Within r2SCAN+rVV10, zirconium monogermanide [Cmcm, no. 63] is found to have a ρ_calc of 7.31 g cm⁻³, a cohesive energy of 5.92 eV/atom and a DOS at EF of 0.29 per eV per atom.
B2 Bi1 O6 Y1 [Pmn2_1, no. 31] was studied in r2SCAN, where its ρ_calc equals 6.14 g cm⁻³, its energy relative to competing phases equals 60 meV/atom and its cohesive energy equals 6.20 eV/atom.
As2 Hg1 O6 [P-31m, no. 162] was studied in r2SCAN+D4, where its ρ_calc equals 7.23 g cm⁻³ and its energy relative to competing phases equals -68 meV/atom.
Within r2SCAN+rVV10, As1 I1 Zn2 [Pna2_1, no. 33] is found to have a ρ_calc of 5.15 g cm⁻³, an energy relative to competing phases of 5 meV/atom and a cohesive energy of 2.35 eV/atom.
O15 P4 Sb2 [P-3, no. 147] was studied in r2SCAN+rVV10, where its ρ_calc equals 3.81 g cm⁻³, its energy relative to competing phases equals 30 meV/atom and its cohesive energy equals 4.99 eV/atom.
As1 O6 Pr3 [P2_1, no. 4] was studied in r2SCAN, where its ρ_calc equals 6.06 g cm⁻³.
Within r2SCAN, ScAg3Hg2 intermetallic [C2/m, no. 12] is found to have a ρ_calc of 11.07 g cm⁻³, an energy relative to competing phases of 38 meV/atom, a cohesive energy of 2.41 eV/atom and a DOS at EF of 0.31 per eV per atom.
Within r2SCAN, lithium borocarbide [P6_3/mmc, no. 194] is found to have a ρ_calc of 2.17 g cm⁻³ and a cohesive energy of 5.58 eV/atom.
MnRuTe4 (manganese ruthenium telluride) [P2/m, no. 10] was studied in r2SCAN, where its ρ_calc equals 7.31 g cm⁻³, its energy relative to competing phases equals 77 meV/atom, its cohesive energy equals 3.43 eV/atom and its DOS at EF equals 0.30 per eV per atom.
K2 S3 Sb1 Se2 V1 [P2_1/m, no. 11] was studied in optB86b-vdW, where its ρ_calc equals 3.24 g cm⁻³ and its energy relative to competing phases equals 60 meV/atom.
Within r2SCAN, As2 K1 Si10 Ta1 Ti5 [Imm2, no. 44] is found to have a ρ_calc of 4.83 g cm⁻³, an energy relative to competing phases of 44 meV/atom, a cohesive energy of 5.02 eV/atom and a DOS at EF of 0.27 per eV per atom.
SrLaPt6P2 (strontium lanthanum platinum phosphide) [P-4m2, no. 115] was studied in r2SCAN, where its ρ_calc equals 13.08 g cm⁻³, its energy relative to competing phases equals -6 meV/atom, its cohesive energy equals 5.70 eV/atom and its DOS at EF equals 0.42 per eV per atom.
Within r2SCAN+rVV10, copper chromate [Pnma, no. 62] is found to have a ρ_calc of 4.23 g cm⁻³, an energy relative to competing phases of -60 meV/atom and a cohesive energy of 4.69 eV/atom.
Within r2SCAN, Hf2Os4InSb (hafnium osmium indium antimonide) [P4/mmm, no. 123] is found to have a ρ_calc of 16.85 g cm⁻³ and a cohesive energy of 6.51 eV/atom.
CsIr10Zn4Al4As2 [P4/mmm] was studied in r2SCAN, where its ρ_calc equals 12.65 g cm⁻³, its energy relative to competing phases equals 71 meV/atom, its cohesive energy equals 5.25 eV/atom and its DOS at EF equals 0.30 per eV per atom.
AlWO4 (aluminum tungsten oxide) [P-42_1m, no. 113] was studied in r2SCAN+U, where its ρ_calc equals 7.62 g cm⁻³ and its energy relative to competing phases equals 51 meV/atom. In experiments on AlWO4 (C2/m), the density is 7.69 g/cm³ (single crystal).